Calculated properties

LAK with a full core hole on r2SCAN geometries predicts that an O atom (neighbours Ga at 1.84 Å (which has 4 O), Ga at 1.89 Å (5 O), Zn at 1.92 Å (5 O)) in amorphous InGaZnO_x (In/Ga/Zn molar ratio 1/1/2) (quenched structure 2, no defects, broadening of 1 eV, energy axis shifted so the ZnO peak matches experiment) (remark: not checked against measurements; a learned potential made the glass) has a peak absorption cross section at the oxygen K edge (1st peak out of 3) of 1.00 Mb, an O K-edge absorption cross section at the 2nd of 3 peaks of 1.18 Mb and an oxygen K-edge X-ray absorption cross section at peak 3 of 3 of 0.37 Mb.
RPBE//r2SCAN+rVV10 gives the removal of one surface atom as SiH2(g) on Si(110)-H surface with 9.6 nm⁻² of additional adsorbed H on top of one H per top Si atom (1.25 nm² slab cell) (remark: not checked against measurements; a rebuilt layer, which a real surface needn't reach; an upper bound) a lowest removal energy found among the sites, with any ligands supplied by the surface of 2.29 eV.
r2SCAN+rVV10 gives a Ge adatom on Mo(110) (remark: this method missed its lab check on barriers) an adatom migration barrier for hopping in the most favourable direction of 0.664 eV.
RPBE//rev-vdW-DF2 gives a layer of surface-bound SiCl on (010)-oriented NiSi with nickel–silicon termination (unit cell with b < a < c) (slab cell with a surface area of 1.16 nm²) (remark: not checked against measurements; the surface itself rearranges) a mean formation energy per adsorbate at 10.4 per nm², referenced to SiH₄(g), HCl(g) and H₂(g) of -0.59 eV.
DFT-r2SCAN predicts that an O atom (bonded to 1 In and 3 Zn; 3.28 Å from the defect) at an O vacancy (charge +2; the missing O was bonded to 2 In and 2 Zn; nearest metals In at 1.8 Å, Zn at 2.2 Å, Zn at 2.5 Å, In at 2.9 Å and Zn at 3.2 Å) in amorphous indium-zinc oxide (1:5 In:Zn) (remark: not checked against measurements; a learned potential made the glass; without the cell's charged background, about 0.2 eV higher per unit of positive charge; with the core hole its sign may differ) has an initial-state O 1s core-level binding energy shift relative to the O average in the defect-free film of -0.39 eV and an O 1s binding energy shift without final-state effects, relative to the same atom in the absence of the defect of -0.14 eV.
TASK on r2SCAN+rVV10 geometries predicts that hexagonal WS₂ (2H, P63/mmc) with 12.5% Nb occupancy of the W site (2.3×10²¹ Nb atoms/cm³) (periodically doped bulk layered solid, neutral dopants, cell held at the pristine r2SCAN+rVV10 size and shape, no spin-orbit interaction) (remark: not checked against measurements) has an energy of the conduction valley at 0.25 of the way from K to H relative to the band edge (undoped host) of 0.022 eV.
LAK + Landauer transport predicts that Mo-site Sn in the (112)[11̄0] symmetric tilt GB of MoSi₂ (C11b) (4.89 at/nm² of solute) (remark: the same calculation in r2SCAN missed its lab check on pure metals' clean boundaries; the solute changed the boundary's structure; may not be converged; sensitive to the cell, as the crystal has few channels) has a solute-induced increase in specific grain boundary resistance of 8.8 fΩ m², a specific resistance (resistance × area) of 25.2 fΩ m², a 1 − T̄ (T̄ = mean electron transmission probability) of 74.5 % and an areal Landauer conductance of 0.02961 ×10¹⁵ S/m².
PBE0-D3(BJ)//ωB97X-D3(BJ) gives the gas-phase dissociative ionization e⁻ + SbH2(OiPr) → SbH(OiPr) + H⁺ + 2 e⁻ (remark: not checked against measurements) a 0 K thermochemical limit for the reaction of 16.25 eV.
DD-r2SCAN predicts that Auᵢ in alpha-Al₂O₃ (N↑ − N↓ equivalent to 0 μB at q = +1 and 1 μB at q = 0, higher-lying local minimum at q = +1) (remark: one charge is never the lowest (negative U); such values missed their lab check) has a vertical luminescence energy for conduction-band electron capture, initial defect charge +1 of 1.80 eV, a vertical defect-to-conduction-band transition energy, initial charge 0 of 4.86 eV, a vertical emission energy for radiative hole capture at charge state 0 of 5.29 eV and a vertical absorption energy for exciting a valence band electron to the defect at charge +1 of 8.35 eV.
r2SCAN-D4//ωB97X-D3(BJ) gives the gas-phase dissociative electron attachment e⁻ + SiMe2Ph → SiMePh + CH3⁻ (remark: not checked against measurements) a 0 K thermochemical limit for the reaction of 2.90 eV.
ωB97M-V//ωB97X-D3(BJ) predicts that gaseous Ga(CH2tBu)Cl2 (name: dichloro(neopentyl)gallium) (remark: not checked against measurements) has an adiabatic ionization energy (AIE) of 9.48 eV, an adiabatic EA of 1.15 eV and a VDE (anion) of 2.34 eV.
B3LYP-D4/C-PCM with 12 explicit outer waters gives [Ru(C₃H₄N₂)(OH)(H₂O)₄]⁺(aq) (octahedral, singlet, ligand bound by 1 ring N, protonated at ring N; ligand, in any protonation state: pyrazole) an avg. d(Ru–N_ring) of 2.019 angstrom, a d_avg(Ru–OH) of 2.116 angstrom, an average Ru–O_w bond distance of 2.173 angstrom, a H-bond count with outer waters (solute as donor) of 10 and a count of accepted hydrogen bonds from outer-sphere water of 6.